Calculated properties

Task: estimate the PBEsol ΔSCF on r²SCAN+rVV10 geometries result for a Mn atom (in C5H5Mn; bonded to 5 C, and to 2 O of the surface) of the adsorbed product of the step O-H* + MnCp2 → O-Mn(C5H5)* + CpH on α-cristobalite SiO2(101) with 4.9 single silanols per nm² (coverage 0.61 per nm²) (remark: its lab check passed, but had no case like this; its calibration, in a metal, may not carry over; the product may have lower forms; less sure, as electrons probably drifted into a level that the hole pulls down; about the mean of a spin-split line; less sure for a transition metal in a compound).
Answer: Mn 2p3/2 BE (vs. E_vac of the adsorbate-free surface, one-point calibration to experiment) 646.23 eV

Task: estimate the rev-vdW-DF2//r²SCAN+rVV10 result for the reaction Sn* + F* + Htfac(g) → Sn(tfac)* + HF(g) (tfac = trifluoroacetylacetonate) at a top Sn atom (originally bonded to 5 O and 1 F) on fluorinated rutile SnO2(110), with 9.3 F per nm² (1.29 nm² cell) (remark: not checked against measurements; sensitive to the slab's thickness).
Answer: ΔE of ligand uptake 0.36 eV

Task: estimate the optB86b-vdW on r²SCAN geometries result for vacancy-mediated migration of Li in HfC (Fm-3m, #225) (Hf sublattice, paired with V_Hf, rich limits at the elemental references or the onset of spontaneous vacancy formation, other compounds not considered) (remark: the same calculation in r2SCAN missed its lab check; diffusion in real samples may be far faster).
Answer: E_a for diffusion, equilibrium c_v, Hf-rich 10.66 eV and E_a for diffusion, equilibrium c_v, C-rich 9.24 eV

Task: estimate the hybrid DFT (HSE06) result for interstitial K in ceria (CeO₂) (remark: r2SCAN misplaces the host's 4f levels; a lower state may be missing; the host's gap may be too narrow; this method missed its lab check).
Answer: (+/0) thermodynamic transition level above the valence band edge 2.94 eV and (+/0) thermodynamic transition level below the conduction band edge 0.69 eV

Task: estimate the one-shot HSE06 on r²SCAN+rVV10 orbitals and geometries result for an unsupported 8-cation-layer (011) slab cleaved from ferroelectric o-HfO₂ (Pca21) (spontaneous polarization along c, positive termination takes up 2 OH⁻ and negative termination 2 H⁺, both per 37 Å²) (remark: not checked against measurements; the bare film is only metastable; it may have no barrier to the lower form; sensitive to the arrangement of H; only metastable).
Answer: shift in bulk-based ionization potential from the bare-slab value (averaged over both surfaces) -0.57 eV

Task: estimate the LAK on r²SCAN geometries result for an O atom (bonded to 3 Ga; 2.92 Å from the defect) at an O vacancy (charge +2; the missing O was bonded to 3 Ga; nearest metals Ga at 1.4 Å, Ga at 2.0 Å, Ga at 2.3 Å, Ga at 2.7 Å and Ga at 3.3 Å) in am-Ga₂O₃ (remark: such values missed their lab check; a learned potential made the glass).
Answer: ¹⁷O quadrupole coupling C_Q (eQV_zz/h) 4.85 MHz

Task: estimate the DFT (r2SCAN) result for an isolated 1.75 nm thick (100) slab of CoSi (P2₁3, #198) (film of 32 atomic layers, two mixed Co/Si surfaces cut 0.87 Å above the underlying Co/Si layer, top surface covered with an ordered oxygen adlayer of 5.2 atoms nm⁻²) (remark: not checked against measurements; magnetic here, unlike the bulk, perhaps spuriously).
Answer: oxygen adsorption energy ΔE_ads per adatom (referenced to ½ O₂, negative if favorable, without zero-point correction) -2.85 eV

Task: estimate the HSE06 on r²SCAN geometries result for an O atom (bonded to 1 In and 2 Ga at 1.81 to 2.11 Å) in amorphous phase of In-Ga-Zn-O with 3:1:1 cation stoichiometry (quenched structure 6, no defects) (remark: such values missed their lab check; a learned potential made the glass).
Answer: ¹⁷O quadrupole coupling C_Q (eQV_zz/h) 5.72 MHz

Q: What does harmonic transition-state theory on rev-vdW-DF2 give for Rh(CH₂CHCH₂)(CO)₂* dissociation into Rh(CO)₂* and CH₂CHCH₂* on H-precovered Rh(211) (11.2 H/nm²) (simulation cell of 1.07 nm² in the surface plane) (remark: this method missed its lab check on clean surfaces' barriers; may be too fast, as any rise to the separated fragments isn't counted)?
A: The log10 k_f(200 °C) in s⁻¹ is 8.8, the log10 k_f(300 °C) in s⁻¹ is 9.6, the log10 k_f(400 °C) in s⁻¹ is 10.2 and the log10 γ (reaction probability per gas-phase collision with the surface, no blocking by the layer, 300 °C) is 0.0.

Task: estimate the r²SCAN+rVV10 with HSE06 band edges result for interstitial W in 2H-MoTe₂ (atoms exchanged with reservoirs of the pure elements) (remark: a lower state may be missing; not checked against measurements).
Answer: defect formation energy with E_F halfway between the VBM and CBM 3.21 eV and q minimizing the formation energy E_f(q) at E_F = E_g/2 above the VBM 1 e

Task: estimate the RPBE + harmonic transition-state theory on rescaled r²SCAN geometries and vibrations result for an excess argon atom in a-TaN (avg. over cells, w/o tunneling) (remark: not checked against measurements; a saddle's energy may be too low, if the glass itself settled; leaves out a cell with no converged saddle; for H in metallic glasses such barriers are mostly above the measured ones; a learned potential made the glass; may be off by several orders of magnitude).
Answer: log10 diff. coeff. (m²/s) at 25 °C -92.6, log10 diff. coeff. (m²/s) at 100 °C -75.4 and log10 diff. coeff. (m²/s) at 400 °C -45.0

Task: estimate the ωB97M-V//r²SCAN+rVV10 result for the ligand transfer Cl* + Hdmae → dmae* + HCl (dmae = 2-dimethylaminoethoxide), which hands dmae to a top Mg atom (originally bonded to 5 Cl) on MgCl₂ (10-14) (lateral cell area of 1.56 nm²) (remark: not checked against measurements; the product has a lower form).
Answer: ΔE (separated reactants → separated products) -0.45 eV and E_des(product) 0.32 eV